First-principles data

A Zn atom (bonded to 4 O; to 5 O without the defect; 2.75 Å from the defect) at an O vacancy holding one H (charge +1; as H on metal; the missing O was bonded to 2 In, 1 Ga and 1 Zn; nearest metals Ga at 2.0 Å, In at 2.0 Å, In at 2.5 Å, Zn at 2.8 Å and Zn at 3.5 Å) in InGaZnO4 (amorphous, low density, 4.75 g/cm³) was studied in HSE06 on r2SCAN geometries (remark: such values missed their lab check; a learned potential made the glass), where its ⁶⁷Zn quadrupole coupling constant (C_Q) equals -46.8 MHz.